A Sb dopant on a Se site (Sb_Se) (3-fold site) in BaCd2Cs2Se4 [C2/m, monoclinic] (1 in 12) was studied in r2SCAN+D4 (remark: doubtful: it includes the strain energy of another functional's geometry), where its substitution energy equals 2.4 eV.

A B dopant on a C site (B_C) (site 2 of 2) in C3N4Ti8 [C2/m, monoclinic] (1 in 6) was studied in MACE-MPA-0 (machine-learned potential), where its substitution energy equals 1.0 eV.